{"compound": "V7Rh", "space_group": "Im-3m, #229", "method": "PBEsol", "lowest zone-centre optic mode frequency (negative when imaginary) [cm⁻¹]": 159.8, "dimensionless electron–phonon coupling λel-ph": 0.718, "electronic mean free path at T = 300 K [nm]": 3.632}
{"compound": "Co4ZrTaSi4", "space_group": "Cmmm", "system": "-0.8% biaxial strain in the (001) plane", "method": "r²SCAN", "lowest zone-centre optic mode frequency (negative when imaginary) [cm⁻¹]": 102.7}